First-principles data

Crystal  Space group  Theory  Result
Ni$_{3}$Rh$_{3}$Ga intermetallic  No. 148  r²SCAN  principal EFG component V$_{zz}$ at the Ni site 1.71 ×10²¹ V/m²; EFG asymmetry parameter η at the Ni site 0.99; Ni NQCC (absolute value) 6.70 MHz; highest zero-field quadrupole resonance frequency of the Ni nuclei 3.85 MHz; principal EFG component V$_{zz}$ at the Rh site 2.34 ×10²¹ V/m²; EFG asymmetry parameter η at the Rh site 0.05
tin tungsten oxide (Sn$_{5}$W$_{8}$O$_{22}$)  No. 176  r²SCAN with spin–orbit coupling  spin splitting of the valence band 0.00 meV; spin-splitting parameter α of the valence band 0.00 eV Å; conduction-band spin splitting 0.00 meV; coefficient α of the linear-in-k spin splitting in the conduction band 0.00 eV Å